DFT results

PET-OMat-S (machine-learned potential) gives Cu3TaAs2I2 (Cc) a bulk modulus B of 24 GPa.